First-principles data

Vacancy-mediated iridium diffusion in hexagonal MoC (molybdenum monocarbide) (P-6m2) (Mo-substitutional, in a pair with V_Mo, rich limits at Δμ_i = 0 or zero vacancy formation energy, whichever is reached first, without other compounds) was studied in PBEsol on r2SCAN geometries (remark: the same calculation in r2SCAN missed its lab check; diffusion in real samples may be far faster), where its diffusion activation energy at the equilibrium vacancy concentration under Mo-rich conditions equals 9.43 eV and its diffusion activation energy at the equilibrium vacancy concentration under C-rich conditions equals 8.98 eV.
Vacancy-mediated germanium diffusion in orthorhombic TiSi2 (titanium disilicide) (Cmcm) (on the Si site, paired with a V_Si, axes a < c < b, rich limits from the pure elements or spontaneous vacancy formation, competing phases ignored) was studied in r2SCAN (remark: this method missed its lab check; diffusion in real samples may be far faster), where its diffusion activation energy at the equilibrium vacancy concentration under Ti-rich conditions equals 0.86 eV and its diffusion activation energy at the equilibrium vacancy concentration under Si-rich conditions equals 1.57 eV.
Within RPBE on r2SCAN geometries, vacancy-mediated nickel diffusion in cubic ScAl (Pm-3m) (Sc-substitutional, in a pair with V_Sc, rich limits at Δμ_i = 0 or zero vacancy formation energy, whichever is reached first, without other compounds) (remark: the same calculation in r2SCAN missed its lab check; the whole cell distorts, so it may depend on the cell's size; may not be converged with the cell's size; an upper bound; diffusion in real samples may be far faster) is found to have a diffusion activation energy at the equilibrium vacancy concentration under Sc-rich conditions of 2.52 eV and a diffusion activation energy at the equilibrium vacancy concentration under Al-rich conditions of 1.65 eV.
Vacancy-mediated tin diffusion in trigonal W2C (tungsten semicarbide) (P-31m) (W-substitutional, in a pair with V_W, rich limits at Δμ_i = 0 or zero vacancy formation energy, whichever is reached first, without other compounds) was studied in PBEsol on r2SCAN geometries (remark: the same calculation in r2SCAN missed its lab check; diffusion in real samples may be far faster), where its diffusion activation energy at the equilibrium vacancy concentration under W-rich conditions equals 4.30 eV and its diffusion activation energy at the equilibrium vacancy concentration under C-rich conditions equals 4.20 eV.
Vacancy-mediated lanthanum diffusion in hexagonal Ti3SiC2 (titanium silicocarbide) (P63/mmc) (substitutional on the Si site, paired with V_Si) was studied in PBEsol on r2SCAN geometries (remark: the same calculation in r2SCAN missed its lab check; diffusion in real samples may be far faster), where its diffusion activation energy at the equilibrium vacancy concentration, bulk Si reference equals 3.20 eV.
Sc migration by the vacancy mechanism in ZrC (Fm-3m) (on Zr's site, paired with a vacancy of Zr, rich limits set by the pure elements or spontaneous vacancies, ignoring other compounds) was studied in r2SCAN (remark: this method missed its lab check; a lower path may be missing; diffusion in real samples may be far faster), where its diffusion activation energy at the equilibrium vacancy concentration under Zr-rich conditions equals 11.96 eV and its diffusion activation energy at the equilibrium vacancy concentration under C-rich conditions equals 10.81 eV.
Within PBEsol on r2SCAN geometries, vacancy-mediated silver diffusion in cubic OsAl (Pm-3m) (Al-substitutional, in a pair with V_Al, rich limits at Δμ_i = 0 or zero vacancy formation energy, whichever is reached first, without other compounds) (remark: the same calculation in r2SCAN missed its lab check; an upper bound; diffusion in real samples may be far faster) is found to have a diffusion activation energy at the equilibrium vacancy concentration under Os-rich conditions of 4.93 eV and a diffusion activation energy at the equilibrium vacancy concentration under Al-rich conditions of 5.63 eV.
Within RPBE on r2SCAN geometries, vacancy-mediated sodium diffusion in trigonal Nb2N (diniobium nitride) (P-31m) (Nb-substitutional, in a pair with V_Nb, rich limits at Δμ_i = 0 or zero vacancy formation energy, whichever is reached first, without other compounds) (remark: the same calculation in r2SCAN missed its lab check; diffusion in real samples may be far faster) is found to have a diffusion activation energy at the equilibrium vacancy concentration under Nb-rich conditions of 5.77 eV and a diffusion activation energy at the equilibrium vacancy concentration under N-rich conditions of 4.55 eV.
Within r2SCAN, vacancy-mediated tin diffusion in tetragonal Ru2Al3 (I4/mmm) (Al-substitutional, in a pair with V_Al, rich limits at Δμ_i = 0 or zero vacancy formation energy, whichever is reached first, without other compounds) (remark: this method missed its lab check; an upper bound; diffusion in real samples may be far faster) is found to have a diffusion activation energy at the equilibrium vacancy concentration under Ru-rich conditions of 3.22 eV and a diffusion activation energy at the equilibrium vacancy concentration under Al-rich conditions of 4.49 eV.
Vacancy-mediated potassium diffusion in hexagonal TiB2 (titanium diboride) (P6/mmm) (Ti-substitutional, in a pair with V_Ti, rich limits at Δμ_i = 0 or zero vacancy formation energy, whichever is reached first, without other compounds) was studied in RPBE on r2SCAN geometries (remark: the same calculation in r2SCAN missed its lab check; may not be converged with the cell's size; diffusion in real samples may be far faster), where its diffusion activation energy at the equilibrium vacancy concentration under Ti-rich conditions equals 10.07 eV and its diffusion activation energy at the equilibrium vacancy concentration under B-rich conditions equals 6.96 eV.
Within RPBE on r2SCAN geometries, vacancy-mediated potassium diffusion in cubic RuSi (ruthenium monosilicide) (Pm-3m) (Ru-substitutional, in a pair with V_Ru, rich limits at Δμ_i = 0 or zero vacancy formation energy, whichever is reached first, without other compounds) (remark: the same calculation in r2SCAN missed its lab check; may not be converged with the cell's size; an upper bound; diffusion in real samples may be far faster) is found to have a diffusion activation energy at the equilibrium vacancy concentration under Ru-rich conditions of 3.70 eV and a diffusion activation energy at the equilibrium vacancy concentration under Si-rich conditions of 3.23 eV.
Sn migration by the vacancy mechanism in VN (P-6m2) (on V's site, paired with a vacancy of V, rich limits set by the pure elements or spontaneous vacancies, ignoring other compounds) was studied in RPBE on r2SCAN geometries (remark: the same calculation in r2SCAN missed its lab check; a structure wasn't relaxed in its final electronic state; diffusion in real samples may be far faster), where its diffusion activation energy at the equilibrium vacancy concentration under V-rich conditions equals 5.95 eV and its diffusion activation energy at the equilibrium vacancy concentration under N-rich conditions equals 4.00 eV.
Within optB86b-vdW on r2SCAN geometries, vacancy-mediated indium diffusion in orthorhombic IrSi (iridium monosilicide) (Pnma) (at a Si lattice site with a paired Si vacancy, cell axes ordered b < a < c, rich limits bounded by the pure elements or by spontaneously forming vacancies, no competing compounds included) (remark: the same calculation in r2SCAN missed its lab check; an upper bound; diffusion in real samples may be far faster) is found to have a diffusion activation energy at the equilibrium vacancy concentration under Ir-rich conditions of 3.22 eV and a diffusion activation energy at the equilibrium vacancy concentration under Si-rich conditions of 4.52 eV.
Re migration by the vacancy mechanism in Ni2Al3 (P-3m1) (on Al's site, paired with a vacancy of Al, rich limits set by the pure elements or spontaneous vacancies, ignoring other compounds) was studied in RPBE on r2SCAN geometries (remark: the same calculation in r2SCAN missed its lab check; diffusion in real samples may be far faster), where its diffusion activation energy at the equilibrium vacancy concentration under Ni-rich conditions equals 2.82 eV and its diffusion activation energy at the equilibrium vacancy concentration under Al-rich conditions equals 3.81 eV.
Within PBEsol on r2SCAN geometries, vacancy-mediated manganese diffusion in tetragonal Nb4N3 (I4/mmm) (Nb-substitutional, in a pair with V_Nb, rich limits at Δμ_i = 0 or zero vacancy formation energy, whichever is reached first, without other compounds) (remark: the same calculation in r2SCAN missed its lab check; diffusion in real samples may be far faster) is found to have a diffusion activation energy at the equilibrium vacancy concentration under Nb-rich conditions of 5.40 eV and a diffusion activation energy at the equilibrium vacancy concentration under N-rich conditions of 3.36 eV.
Within RPBE on r2SCAN geometries, vacancy-mediated gallium diffusion in cubic AuAl2 (purple gold) (Fm-3m) (Al-substitutional, in a pair with V_Al, rich limits at Δμ_i = 0 or zero vacancy formation energy, whichever is reached first, without other compounds) (remark: the same calculation in r2SCAN missed its lab check; diffusion in real samples may be far faster) is found to have a diffusion activation energy at the equilibrium vacancy concentration under Au-rich conditions of 1.64 eV and a diffusion activation energy at the equilibrium vacancy concentration under Al-rich conditions of 2.27 eV.